Calculated properties

According to r²SCAN+rVV10 with HSE06 band edges, F substituting for Se (F_Se) in AgCuCdSnSe4 in I-4 (under the most favorable growth conditions for the defect) (remark: further charges may be stable) has a ΔHf (EF = E_VBM + Eg/2) of 1.19 eV. At the r²SCAN+rVV10 with HSE06 band edges level, a Te monovacancy (V_Te) in BaAgScTe2Se in Cmcm (under the most favorable growth conditions for the defect) (remark: further charges may be stable; By its imaginary polar vibration the perfect crystal would distort at 0 K, and these numbers are for the undistorted form) shows an E_f(q = +2, EF = E_VBM) of 1.28 eV, an E_f(q = +1, EF = E_VBM) of 1.79 eV and an E_f(q = 0, EF = E_VBM) of 2.34 eV. At the r2SCAN level, a random alloy of Ti0.938Ir0.062O2 in Pbca shows an average Ti–O bond length of 1.96 angstrom and an average Ir–O bond length of 1.99 angstrom. According to r2SCAN, the MnFeCuGe2(1 0 0) surface in Pmma (half a plane of FeGe2 termination above MnCu) has a work function of 4.45 eV. According to r²SCAN with HSE06 band edges, interstitial O in HfGe2O6 in C2/c (remark: further charges may be stable) has an emission FWHM at 300 K for hole capture in charge state -2 of 0.67 eV. At the r²SCAN+rVV10 level, CrSeS in P21/m shows an E_form of -0.72 eV/atom. At the RPA+ on r²SCAN's orbitals level, a Schottky pair in KH (rock-salt) shows an E_f (infinitely separated, fully charged defects) of 1.97 eV. At the r2SCAN level, the CdBeO2(1 0 2) surface in I-42d (O termination above Cd2Be2O2) shows a specific surface energy of 1.11 J/m2. According to r²SCAN+rVV10, the (0001) surface of Sb2Se3 in R-3c (ending in Sb over 3 Se) has a calculated E_gap at the surface of 0.11 eV. At the HSE06 level, the GeSi3(1 0 0) surface in P-4m2 (2 Si termination above GeSi, from the bulk band edges) shows an electron affinity (EA) of 4.49 eV. According to HSE06, the (11-20) face of Bi3(TeO6)(BO3) in P63 (Bi termination above Bi and 2 O, from the bulk band edges) has an ionisation energy of 6.78 eV. According to r²SCAN+rVV10 with HSE06 band edges, Sc substituting for Mg (Sc_Mg) in MgInAlTe4 in I-4 has a zero-phonon line for hole capture in charge state 0 of 1.67 eV, a lattice relaxation energy for hole capture by the 0 charge state of 0.13 eV, a vertical emission energy for radiative hole capture by the 0 state of 1.54 eV and an emission FWHM at 300 K for hole capture in charge state 0 of 0.20 eV. At the HSE06 level, Mg on Y's site in YAG (Y3Al5O12) in Ia-3d shows a full width at half maximum of the emission band at 300 K for electron capture at charge 0 of 0.77 eV. According to r²SCAN+rVV10, zirconium(IV) molybdate in P-3m1 has an E_form of -2.53 eV/atom. According to r²SCAN+rVV10, the CsHg5Cl11(1 1 -1) surface in C2/m (half a plane of CsCl2 termination above Cl) has a mean of the two principal surface stresses (tension positive) of 0.1 N/m. According to HSE06, the Ag3InGa2Se6(1 0 5) surface in I-4 (Se termination above Ga, Se and InSe, from the bulk band edges) has an ionisation energy of 6.02 eV.